Calculated properties

Compound	Symmetry	System	Functional	Result	measured
ScGaAl2N4	P-42m, #111	-	PBEsol on HSE06 bands+SOC	electron mobility averaged over all directions at 300 K 528.7 cm² V⁻¹ s⁻¹; electron mobility (⊥ c, 300 K) 513.0 cm² V⁻¹ s⁻¹; c-axis electron mobility at 300 K 560.1 cm² V⁻¹ s⁻¹; longitudinal electron mobility (parallel to stress, 300 K) 560.1 cm² V⁻¹ s⁻¹; average electron mobility perpendicular to the stress at 300 K 513.0 cm² V⁻¹ s⁻¹	-
Al3AsSb2	I-4m2, #119	biaxially strained by -3.6% in the (001) plane	PBEsol on HSE06 bands+SOC	electron mobility averaged over all directions at 300 K 429.6 cm² V⁻¹ s⁻¹; mean μe in the strained plane at 300 K 357.4 cm² V⁻¹ s⁻¹; electron drift mobility at 300 K, perpendicular to the strain plane 573.9 cm² V⁻¹ s⁻¹; hole mobility μh at 300 K (averaged over directions) 1328 cm² V⁻¹ s⁻¹; mean mobility of holes parallel to the strained plane at 300 K 1573 cm² V⁻¹ s⁻¹; hole mobility μ⊥ at 300 K (perpendicular to the strain plane) 837.5 cm² V⁻¹ s⁻¹	-
GeSi7	P-4m2, #115	-	PBEsol on HSE06 bands+SOC	electron mobility averaged over all directions at 300 K 808.5 cm² V⁻¹ s⁻¹; electron mobility (⊥ c, 300 K) 850.7 cm² V⁻¹ s⁻¹; c-axis electron mobility at 300 K 724.0 cm² V⁻¹ s⁻¹; hole mobility μh at 300 K (averaged over directions) 759.8 cm² V⁻¹ s⁻¹; μh in the basal plane at 300 K 762.5 cm² V⁻¹ s⁻¹; μh along c at 300 K 754.5 cm² V⁻¹ s⁻¹	-
ZnTe	P6422	-2.4% uniaxial strain along [1-100]	PBEsol on HSE06 bands+SOC	electron mobility averaged over all directions at 300 K 570.0 cm² V⁻¹ s⁻¹; longitudinal electron mobility (parallel to stress, 300 K) 472.2 cm² V⁻¹ s⁻¹; average electron mobility perpendicular to the stress at 300 K 619.0 cm² V⁻¹ s⁻¹; hole mobility μh at 300 K (averaged over directions) 140.1 cm² V⁻¹ s⁻¹; μp (∥ stress, 300 K) 49.59 cm² V⁻¹ s⁻¹; average hole mobility perpendicular to the stress at 300 K 185.3 cm² V⁻¹ s⁻¹	ZnTe (F-43m): hole mobility = 100 cm²/(V s) (300 K, p-type); unstrained ZnTe (F-43m): electron mobility = 330 cm²/(V s) (300 K, highest reported)